DFT results

Crystal; Symmetry; System; Functional; Result
TaNbPd4; Pmmm; -; r2SCAN; resistivity at 300 K 15.4 μΩ cm
hexagonal Pt₂B; P6₃/mmc; strained +2.25% in shear between [0001] and [11-20]; r2SCAN+SOC; "density of states within about 0.2 eV of the Fermi level 0.546 states/eV per atom; energy relative to the unstrained cell -0.457 meV/atom; shear stress -0.356 GPa"
Hf2Ag; I4/mmm; on the lattice of Ti2Ag; r2SCAN; resistivity at 300 K 17.1 μΩ cm
SnSi2Ge4C; Pm; -; r2SCAN+SOC; energy of mixing from SnSi6C and SnGe6C in the Pm structure 28.14 meV/atom
CuGaCl4; I-4; +2% biaxial strain in the (001) plane, other dimensions held; HSE06; computed band gap 3.90 eV
SiS2; P3221; -; r2SCAN; static dielectric constant 8.2
trigonal V₂TiSiC₄; P3m1; +0.75% axial strain in the [0001] direction; r2SCAN; lowest optical phonon at the zone centre (negative if imaginary) 102.2 cm⁻¹
orthorhombic BaSr₂S₃; Immm; -; PBEsol; static dielectric constant 13.0